Formula, System, Theory, Remark, Result
clean Si(001)-2×1, "reaction SiHCl3(g) → SiHCl2* + Cl* (dissociative adsorption; the two halves go to the two atoms of one dimer) at whichever two nearby dimer atoms give the lowest path (bare Si and bare Si), 2.36 nm² cell", transition-state theory on rev-vdW-DF2//r2SCAN+rVV10, r2SCAN+rVV10 missed its lab check on barriers; a barrierless path may exist, "log10 of the reaction rate per free site in s⁻¹ from the gas at 1 Torr and 400 °C 2.2; log10 of the reaction rate per free site in s⁻¹ from the gas at 1 Torr and 600 °C 2.0; log10 of the reaction rate per free site in s⁻¹ from the gas at 1 Torr and 800 °C 1.9; log10 of the reaction rate per free site in s⁻¹ from the gas at 1 Torr and 1000 °C 1.9; log10 k (s⁻¹) for barrier crossing from the adsorbed state, 400 °C 10.6; log10 k (s⁻¹) for barrier crossing from the adsorbed state, 600 °C 10.9"
α-cristobalite SiO2(101) with 4.9 single silanols per nm², "etch step (*O)3Si(NH2) + H2O(g) → (*O)3Si(OH) + NH3(g) (H2O replacing NH2), 1.63 nm² cell", transition-state theory on RPBE//r2SCAN+rVV10, r2SCAN+rVV10 missed its lab check on barriers, log10 of the reaction rate per free site in s⁻¹ from the gas phase at 1 Torr and 25 °C -15.8; log10 of the reaction rate per free site in s⁻¹ from the gas phase at 1 Torr and 250 °C -7.9; log10 of the reaction rate per free site in s⁻¹ from the gas phase at 1 Torr and 600 °C -3.5; log₁₀ of the surface reaction rate constant k (s⁻¹) from the adsorbed state at 25 °C -10.9; log₁₀ of the surface reaction rate constant k (s⁻¹) from the adsorbed state at 250 °C -0.4; log₁₀ of the surface reaction rate constant k (s⁻¹) from the adsorbed state at 600 °C 5.2